Computed values

Formula, Symmetry, System, Functional, Remark, Result
hydrogen atom transfer from adsorbed cyclo[CH₂CH₂CHCHCH] to the N/Ti-terminated TiN(100) surface to leave adsorbed cyclopentadiene, -, -, harmonic transition-state theory on RPBE//rev-vdW-DF2, -, "log10(kf/s⁻¹) at 200 °C 4.1; log10(kf/s⁻¹) at 300 °C 5.7; log10(kf/s⁻¹) at 400 °C 6.9; log10 of the reverse rate constant in s⁻¹ at 300 °C, per site at unit coverages 10.2"
amorphous InGaZnO_x (In/Ga/Zn molar ratio 3/2/1), -, "O atom (bonded to 2 In, 1 Ga and 1 Zn at 1.78 to 2.47 Å), sample 2, generated by quenching, no defect introduced", LAK on r²SCAN geometries, such values missed their lab check; a learned potential made the glass, ¹⁷O quadrupolar coupling constant C_Q 4.17 MHz
Al7BN8, Cm, "Sb on Al's site, an ordered alloy, on the 4b site with 4 N neighbours at a mean 1.90 Å, with the pure elements as reservoirs", HSE06, not checked against measurements, defect formation energy at the valence band maximum (q = -3) 20.30 eV
Ge, Fd-3m, "interstitial O at the extrinsic stacking fault on (111), charge 0, relative to its lowest site in the bulk", HSE06 on r²SCAN geometries (VASP), not checked against measurements, relative energy of the site adjacent to 2 germanium atoms at a distance of 2.1 Å from the middle of the fault -0.044 eV; relative energy of the site adjacent to 2 germanium atoms at a distance of 3.3 Å from the middle of the fault -0.077 eV
amorphous In-Ga-Zn oxide (In:Ga:Zn = 2:3:1), -, "O atom (bonded to 2 In, 1 Ga and 1 Zn; 3.38 Å from the defect) at interstitial H (charge -1; as a hydroxyl; nearest metals Zn at 2.5 Å, Ga at 2.5 Å, Ga at 2.6 Å, Ga at 2.8 Å and Ga at 3.2 Å)", HSE06 on r²SCAN geometries, "such values missed their lab check; a learned potential made the glass; metals trap two of the electrons, and in HSE06 such forms are almost never as stable as charge +1", ¹⁷O quadrupolar coupling constant C_Q -2.44 MHz
the product complex of the gas-phase protolysis Ni(CH2CHCH2)Cp + CH3OH → Ni(CH3O)Cp + CH3CHCH2, -, singlet, ωB97X-D3(BJ), -, H–C distance (bond formed in the reaction) 1.10 angstrom; Mayer bond order of the H–C bond formed in the reaction 0.95
electron attachment to an isolated SiF(NH₂) molecule with dissociation into neutral SiF and the NH₂⁻ anion, -, -, B2GP-PLYP-D3(BJ)//ωB97X-D3(BJ), not checked against measurements, 0 K thermochemical threshold energy 3.93 eV
gaseous SiF2(NiPr2)⁺, -, cation of: (diisopropylamido)difluorosilicon, ωB97M-V//ωB97X-D3(BJ), -, GS spin multiplicity 1